Simulation summary

Task: estimate the r²SCAN result for a single H atom trapped in an O vacancy in amorphous InGaZnO4, cooled at 270 K/ps (charge: -1, H–Zn bonds: 1.70 Å, 1.73 Å, 2.21 Å, H to nearest O: 2.60 Å) (remark: a learned potential made the glass; this method's wavenumbers just missed their lab check).
Answer: ω_max of H (harmonic) 1536 cm^-1 and net Bader charge of H -0.47 e

Task: estimate the r²SCAN result for an O vacancy holding one H in amorphous In-Zn oxide (In:Zn = 1:2) (q = -1, H bound to Zn (1.70 Å), In (1.97 Å) and In (2.37 Å), with its nearest O at 2.35 Å) (remark: a learned potential made the glass; this method's wavenumbers just missed their lab check).
Answer: ω_max of H (harmonic) 1356 cm^-1 and net Bader charge of H -0.46 e

Task: estimate the r²SCAN result for an O vacancy holding one H in amorphous Ga-Zn oxide (Ga:Zn = 2:1) (q = +1, H–Ga = 1.54 Å, H–Zn = 2.07 Å, nearest O at 2.17 Å from H) (remark: a learned potential made the glass; this method's wavenumbers just missed their lab check).
Answer: ω_max of H (harmonic) 2057 cm^-1 and net Bader charge of H -0.38 e

Task: estimate the r²SCAN result for an O vacancy holding one H in amorphous In-Ga oxide (In:Ga = 1:1) (In-bound H in charge state -1, bond length 1.78 Å, min. H···O separation 2.85 Å) (remark: a learned potential made the glass; this method's wavenumbers just missed their lab check).
Answer: ω_max of H (harmonic) 1534 cm^-1 and net Bader charge of H -0.44 e

Task: estimate the r²SCAN result for H at an interstitial site in amorphous In-Ga oxide (In:Ga = 3:1 at. ratio) (charge state -1, H bonded to two In atoms (1.82 and 1.94 Å), closest O 2.36 Å away from H) (remark: a learned potential made the glass; this method's wavenumbers just missed their lab check).
Answer: ω_max of H (harmonic) 1654 cm^-1 and net Bader charge of H -0.43 e

Task: estimate the r²SCAN result for one H atom captured in an O vacancy in a-InGaZnO_x (In:Ga:Zn = 2:1:1) (Ga-bound H in charge state -1, bond length 1.55 Å, min. H···O separation 2.52 Å) (remark: a learned potential made the glass; this method's wavenumbers just missed their lab check).
Answer: ω_max of H (harmonic) 1913 cm^-1 and net Bader charge of H -0.39 e

Task: estimate the r²SCAN result for an O vacancy holding one H in amorphous In-Ga oxide (In:Ga = 1:2) (q = +1, H bound to Ga (1.63 Å), In (2.22 Å) and In (2.31 Å), with its nearest O at 2.68 Å) (remark: a learned potential made the glass; this method's wavenumbers just missed their lab check).
Answer: ω_max of H (harmonic) 1654 cm^-1 and net Bader charge of H -0.50 e

Task: estimate the r²SCAN result for an O vacancy holding one H in amorphous In-Ga-Zn oxide (In:Ga:Zn = 3:1:1) (charge +1, with H bonded to Ga at 1.56 Å, In at 2.23 Å, and 2.56 Å from the nearest O) (remark: a learned potential made the glass; this method's wavenumbers just missed their lab check).
Answer: ω_max of H (harmonic) 1942 cm^-1 and net Bader charge of H -0.45 e